DFT results

1. InGaZnO4 (amorphous, 6.9 surface OH per nm²), C atom (in C5H8InO3; bonded to O and 2 C; one of 2 alike) of the adsorbed product of the step O-In(acac)2* + H2O → O-In(OH)(acac)* + Hacac (earlier: In(acac)3 binds at O-H and loses acac as Hacac), coverage 0.86 per nm²: r2SCAN on r2SCAN+rVV10 geometries (remark: one small patch, and a learned potential made the glass; the surface is metastable, as it has a lower form; the product may have lower forms) Bader charge of C (ground state) 0.71 e, Bader charge of C (with the core hole, counting its charge) -0.39 e, adsorbate's gain of Bader electrons with the core hole (which overstates the charge transfer) 0.16
2. Ca and V co-doped wurtzite AlN (16.7% and 8.33% of cation sites, respectively), stress-free, one quasi-random Al36Ca8V4N48 cell: HSE06 longitudinal sound speed along c at open circuit 9.24 km/s